First-principles data

HSE06 run on Ca2GeO6Ti (I4/m) finished: E_f = -2.84 eV atom⁻¹